First-principles data

Formula & Symmetry & Case & Method & Remark & Result \\
\hline
Y2IrSi & Amm2 & (010) surface, 4.1 Å film & r2SCAN+D3(BJ)-ATM+SOC & - & mean density of states in a window of roughly ±0.2 eV centred on E$_{F}$ 0.976 states/eV per atom \\
Au5Cu & - & (010) film, about 8 Å thick ({11-20} on the underlying hexagonal axes), with Pd for the outermost Au & vdW-DF-cx & - & work function φ 4.9 eV \\
yttrium indium selenide (YInSe$_{3}$) & No. 156 & neutral Se vacancy (next to 1 In), 35-atom cell, chemical potentials of the pure elements & SevenNet-0 (machine-learned potential) & doubtful: it includes the strain energy of another functional's geometry & E$_{f}$ 1.7 eV \\
tantalum ruthenium nitride (Ta$_{2}$RuN$_{3}$) & No. 189 & (10$\bar{1}$0) surface, 17.7 Å thin film & PBEsol & - & surface energy per unit area 3.3 J m-2 \\
TaW$_{3}$S$_{7}$Te & No. 156 & I on the S site (site 4 of 7), 1 of 28 replaced & rVV10 & - & mean density of states in a window of roughly ±0.4 eV centred on E$_{F}$ 0.316 states/eV per atom \\
aluminum bismuth selenide (AlBiSe) & No. 11 & - & rVV10 & without LO-TO splitting & highest phonon wavenumber at q = 0 (without LO–TO splitting) 365 1/cm \\
cesium thallium bromide (CsTlBr$_{2}$) & No. 166 & - & r2SCAN & - & lattice parameter along the a axis 4.945 angstrom; unit-cell parameter c 24.19 angstrom \\
tin oxide (SnO$_{2}$) & No. 62 & (001) surface, 11.3 Å thin film & MACE-MPA-0 (machine-learned potential) & - & surface energy per unit area 0.7 J m-2 \\